Simulation summary

[HSE06 on r2SCAN geometries] amorphous InGaZnO4, Zn atom (bonded to 4 O; 3.83 Å from the defect) at an O vacancy holding one H (charge +1; as H on metal; the missing O was bonded to 1 In and 2 Zn; nearest metals Zn at 2.0 Å, In at 2.1 Å, Zn at 2.3 Å, Ga at 2.8 Å and Ga at 3.0 Å) (remark: such values missed their lab check; a learned potential made the glass): ⁶⁷Zn quadrupolar coupling constant C_Q = 23.7 MHz